PbCa7O4Po4 in I-42m; LDA (remark: doubtful: it includes the strain energy of another functional's geometry); formation energy from the elements: -2.21 eV per atom
Hg2CdTe3 in Cmc21; r2SCAN; formation energy from the elements: -0.31 eV per atom
Ni2CoMoSi5 in Imm2; optPBE-vdW (remark: doubtful: it includes the strain energy of another functional's geometry); formation energy from the elements: -0.21 eV per atom
α-MgCl2, nanosheet, layer number N = 1; PBEsol+D3; formation energy from the elements: -1.97 eV per atom
SnNiMn in P63/mmc; TM (remark: doubtful: it includes the strain energy of another functional's geometry); formation energy from the elements: -0.20 eV per atom
Nb4Au in C2/m; PET-MAD-S 1.6 (machine-learned potential); formation energy from the elements: -0.02 eV per atom
ZrTiS2Se2 in Cm; vdW-DF-C09 (remark: doubtful: it includes the strain energy of another functional's geometry); formation energy from the elements: -1.48 eV per atom
Mg2RaS3 in Immm; r2SCAN; formation energy from the elements: -1.89 eV per atom
MnFe3Co2 in Cmmm; r2SCAN; formation energy from the elements: -0.11 eV per atom
ilmenite-type ZnGeO3; LDA (remark: doubtful: it includes the strain energy of another functional's geometry); formation energy from the elements: -1.93 eV per atom
ScYGe2 in Pmc21; r2SCAN; formation energy from the elements: -0.92 eV per atom
SnV in I4/mmm; PET-OMat-S (machine-learned potential); formation energy from the elements: -0.03 eV per atom
Al6NiCu4Co in P2/m; PBEsol; formation energy from the elements: -0.37 eV per atom
HfB12 in Fm-3m; r2SCAN+rVV10 (remark: doubtful: it includes the strain energy of another functional's geometry); formation energy from the elements: -0.20 eV per atom
GaIn5TeSe5 in Cm; SCAN (remark: doubtful: it includes the strain energy of another functional's geometry); formation energy from the elements: -0.57 eV per atom
Y3Au2Al3 in P-62m; r2SCAN; formation energy from the elements: -0.68 eV per atom
SnPtSc2 in P21/m; r2SCAN+SOC (remark: doubtful: it includes the strain energy of another functional's geometry); formation energy from the elements: -1.05 eV per atom
Ga6Cu2As3PTe4 in Fmm2; PET-MAD-S 1.6+D3(BJ) (machine-learned potential); formation energy from the elements: -0.38 eV per atom
Ca2Ni2GaC in Immm; r2SCAN+rVV10; formation energy from the elements: -0.37 eV per atom
SnInZr in Cmcm; r2SCAN; formation energy from the elements: -0.42 eV per atom
Pt3HfS8 in C2/m, nanosheet, layer number N = 1; MACE-MPA-0+D3(BJ) (machine-learned potential); formation energy from the elements: -0.53 eV per atom
ScSe in P63/mmc; r2SCAN (remark: doubtful: it includes the strain energy of another functional's geometry); formation energy from the elements: -1.81 eV per atom
Rh5Hf4Sc in P4/mmm; PET-MAD-S 1.6 (machine-learned potential); formation energy from the elements: -0.93 eV per atom
ScLu2Rb3Po6 in C2/m; PBEsol (remark: doubtful: it relaxed to a cell whose proportions differ from the given one's by over 8%); formation energy from the elements: -1.01 eV per atom
ordered MnAl1.5Ga1.5 in C222; r2SCAN; formation energy from the elements: -0.14 eV per atom
SrSiV2O8 in P-3; HSE06; formation energy from the elements: -2.73 eV per atom
ordered Hf0.5Zr0.5SnSe4, nanosheet; vdW-DF3-opt2; formation energy from the elements: -0.71 eV per atom
Ga2Al3As4Sb in Imm2; r2SCAN+SOC (remark: doubtful: it includes the strain energy of another functional's geometry); formation energy from the elements: -0.48 eV per atom
InMg2N in R-3m; optB88-vdW (remark: doubtful: it includes the strain energy of another functional's geometry); formation energy from the elements: -0.68 eV per atom
MoZrN in P4/nmm; SCAN+rVV10 (remark: doubtful: it includes the strain energy of another functional's geometry); formation energy from the elements: -1.35 eV per atom
GeSiC in I41md; HSE06 (remark: doubtful: it includes the strain energy of another functional's geometry); formation energy from the elements: 0.43 eV per atom
Sn2AgPd2 in P-3m1; r2SCAN; formation energy from the elements: -0.36 eV per atom